Calculated properties

O⁺ + S + 2e⁻ channel in the electron ionization of gas-phase SO; CCSD(T)//ωB97X-D3(BJ) (remark: not checked against measurements); thermochemical threshold E_th(0 K) 18.74 eV